Pt₂Cu₅Ni [I4/mmm], under biaxial strain of +2% in the (100) plane; HSE06; strain energy: 8.454 meV atom⁻¹; average in-plane stress (tensile positive): 5.396 GPa
BaZnO2 [Cmcm], -1% biaxial strain in the (010) plane; rigid-ion Morse (force field); strain energy: 1.216 meV atom⁻¹; average in-plane stress (tensile positive): -1.277 GPa
α-germanium(II) selenide, ε_[010] = -1%, uniaxial; rVV10; strain energy: 0.342 meV atom⁻¹; uniaxial stress (+ tensile, − compressive): -0.433 GPa
In₂Al₂NP₃ [Amm2], under biaxial strain of -4.5% in the (001) plane; MACE-MPA-0+D3(BJ) (machine-learned potential); strain energy: 22.09 meV atom⁻¹; average in-plane stress (tensile positive): -4.012 GPa
aluminium orthovanadate [F4̄3m], under biaxial strain of +1% in the (001) plane; r2SCAN; strain energy: 1.000 meV atom⁻¹; average in-plane stress (tensile positive): 0.769 GPa
Hf₂SnS₃Se₃ [P3m1], under biaxial strain of +1.5% in the (0001) plane; r2SCAN+D3(BJ); strain energy: 5.093 meV atom⁻¹; average in-plane stress (tensile positive): 2.221 GPa
Pb3SnO6 [R-3], +1% uniaxial strain along [11-20]; r2SCAN; strain energy: 0.611 meV atom⁻¹; uniaxial stress (+ tensile, − compressive): 1.377 GPa
PbB₂SnO₆ [R3̄], +3% [0001] uniaxial strain, lateral dimensions fixed; PBEsol; strain energy: 3.870 meV atom⁻¹; uniaxial stress (+ tensile, − compressive): 3.369 GPa
CdI2-type SiS2 [P-3m1], +1% uniaxial strain along [11-20], other dimensions held; optB88-vdW; strain energy: 0.995 meV atom⁻¹; uniaxial stress (+ tensile, − compressive): 1.848 GPa
CN [Pnnm], -0.5% uniaxial strain along [010]; optB88-vdW; strain energy: 0.256 meV atom⁻¹; uniaxial stress (+ tensile, − compressive): -2.283 GPa
Y₂ScInN₄ [Cmmm], ε_[010] = -1%, uniaxial; optB88-vdW; strain energy: 1.075 meV atom⁻¹; uniaxial stress (+ tensile, − compressive): -2.447 GPa
InGa₂Al₂As₅ [I4̄m2], ε_[110] = +1.5%, uniaxial; SevenNet-0 (machine-learned potential); strain energy: 0.890 meV atom⁻¹; uniaxial stress (+ tensile, − compressive): 0.774 GPa
ZnN₆ [P2₁/c], under biaxial strain of +0.5% in the (100) plane; r2SCAN+rVV10; strain energy: 0.093 meV atom⁻¹; average in-plane stress (tensile positive): 0.206 GPa
platinum disulphide [R3̄m], (0001) in-plane biaxial strain of -3.6%, no out-of-plane cell relaxation; GFN1-xTB (tight binding) (remark: doubtful: it relaxed to a cell whose proportions differ from the given one's by over 8%); strain energy: 23.89 meV atom⁻¹; average in-plane stress (tensile positive): -6.426 GPa
In3Al2PSb4 [R3m], +3% biaxial strain in the (0001) plane; r2SCAN+SOC; strain energy: 17.82 meV atom⁻¹; average in-plane stress (tensile positive): 2.945 GPa
HgZn₄SeTe₄ [Cm], under biaxial strain of -0.75% in the (001) plane; PBEsol; strain energy: 0.664 meV atom⁻¹; average in-plane stress (tensile positive): -0.513 GPa